Computed values

ωB97M-V/SMD//B3LYP-D4 with 12 explicit outer waters run on [TaO(C₂H₄NO₂)(OH)₃]⁻ in aqueous solution, octahedral, singlet, ligand bound by 1 O on N and 1 carbonyl O, protonated at amide N; ligand, in any protonation state: acetohydroxamate finished: total intrinsic atomic orbital charge on the outer waters = -0.22 e
HSE06 ΔSCF on r2SCAN+rVV10 geometries run on bare β-Si₃N₄ (0001) surface, Si atom (in C8H21N2Si; bonded to H and 2 N, and to N of the surface) of reacted SiH2(NEt2)2 (split into C8H21N2Si (on N and Si) and H (on Si)), adsorbed at a surface density of 0.67 × 10¹⁴ per cm² (remark: its lab check passed, but had no case like this; the surface is metastable, as it has a lower form; other products may be lower) finished: core-level Si 2p3/2 binding energy (from the vacuum level of the adsorbate-free surface, calibrated to one measured line) = 107.57 eV, core-level Si 2p3/2 binding-energy shift (relative to the substrate's own line) = 0.75 eV
TASK on r2SCAN+rVV10 geometries run on orthorhombic (Pca2_1) Hf₀.₅Zr₀.₅O₂(001) ferroelectric capacitor with Mo(110) electrodes at zero bias, 8 cation planes thick, ordered alloy, bcc Mo strained to fit the film, single domain, polarization counted from cubic fluorite, with Si in place of all the outermost cations at its top interface, at the top electrode (remark: the same calculation in r2SCAN+rVV10 missed its lab check; an interface reacted; includes any change in the interface's bonding) finished: change in the electron barrier on polarization switching (pointing away from the electrode minus toward it) = 0.79 eV
LAK on r2SCAN geometries run on amorphous In-Ga-Zn oxide (In:Ga:Zn = 2:3:1), O atom (bonded to 1 In and 2 Ga; 2.49 Å from the defect) at an O vacancy holding one H (charge -1; as H on metal; the missing O was bonded to 2 In and 1 Ga; nearest metals In at 1.6 Å, Ga at 2.4 Å, In at 2.4 Å, Ga at 2.8 Å and Zn at 3.1 Å) (remark: such values missed their lab check; a learned potential made the glass; metals trap two of the electrons, and in HSE06 such forms are almost never as stable as charge +1) finished: quadrupole coupling C_Q of ¹⁷O = 4.52 MHz
r2SCAN+rVV10 run on unsupported (111) thin film of fluorite-structured CeO₂ (Fm-3m) with 6 cation layers, unpassivated slab, 1×2 in-plane supercell, 1 Hf in place of Ce per 102 Å², dopants in the outermost cation plane (remark: not checked against measurements) finished: mean change on doping in the bond vectors of cation layer 1 (counted from the face near the dopants) = 0.09 Å, mean change on doping in the bond vectors of cation layer 2 (counted from the face near the dopants) = 0.03 Å, mean change on doping in the bond vectors of cation layer 3 (counted from the face near the dopants) = 0.01 Å, mean change on doping in the bond vectors of cation layer 4 (counted from the face near the dopants) = 0.00 Å, mean change on doping in the bond vectors of cation layer 5 (counted from the face near the dopants) = 0.00 Å, mean change on doping in the bond vectors of cation layer 6 (counted from the face near the dopants) = 0.00 Å
ωB97M-V//ωB97X-D3(BJ) run on gas-phase ion-pair formation e⁻ + NbCl5(NMe3) → NbCl4(NMe3)⁺ + Cl⁻ + e⁻ (remark: not checked against measurements) finished: thermochemical threshold energy at 0 K = 6.33 eV
r2SCAN+rVV10 run on a-InGaZnO₄ terminated by OH at an areal density of 6.9 nm⁻², band of the O-H stretch of hydrogen-bonded OH bonded to Al, Ga and In (one mode per cell) at the reacting site after the step O-H* + O-AlMe2* → (O)2AlMe* + CH4 (earlier: AlMe3 monomer binds at O-H and loses Me as CH4), simulation cell of 1.2 nm² (remark: such values missed their lab check in r2SCAN+rVV10; one small patch, and a learned potential made the glass; noisy force constants; the product may have lower forms; rough for a hydrogen-bonded group) finished: anharmonic wavenumber (Morse estimate) = 2865 cm-1
HSE06 run on alpha-aluminum fluoride, vanadium replacing Al (remark: this method missed its lab check on levels) finished: emission width at 300 K (electron capture at charge +1) = 0.93 eV
r²SCAN run on c-boron nitride, Ti replacing B, overall spin moment 1 μB when the defect charge is 0, 2 μB when it is -1 (remark: this method missed its lab check) finished: transition level above valence band (0/-1) = 4.83 eV, transition level below conduction band (0/-1) = 0.17 eV
rev-vdW-DF2 run on RhCl3 adsorbed on Si-terminated MnP-type RhSi(011) (axes b < a < c) precovered with 7.6 Cl per nm², 1.58 nm² cell (remark: this method missed its lab check on clean surfaces; the layer rearranges into a higher form than its reference, and a lower one may exist; an adsorbed state may be short-lived; it may split as it lands) finished: change in adsorption energy from the clean surface (positive if weaker) = 2.08 eV
r2SCAN+rVV10//rev-vdW-DF2 run on reaction AlF* + H* → Al* + HF* on Al-terminated D023-ZrAl3(110) (remark: this method puts whole depositions too far uphill) finished: reaction energy (each species adsorbed separately) = 1.76 eV
HSE06 ΔSCF on r2SCAN+rVV10 geometries run on hydroxylated monoclinic ZrO2(-111), with 4.5 bridging OH per nm², surface Zr atom (bonded to 6 O, and to N of the adsorbate; 1.5 Å below the adsorbate-free surface's top heavy atom) beside the adsorbed product of the step O-Hf(NEtMe)3* + H2O → O-Hf(NEtMe)2(OH)* + HNEtMe (earlier: Hf(NEtMe)4 binds at O-H and loses NEtMe as HNEtMe), coverage 0.75 per nm² (remark: its lab check passed, but had no case like this; its calibration, in a metal, may not carry over; the product may have lower forms; less sure for a transition metal in a compound) finished: core-level Zr 3d5/2 binding energy (from the vacuum level of the adsorbate-free surface, calibrated to one measured line) = 186.09 eV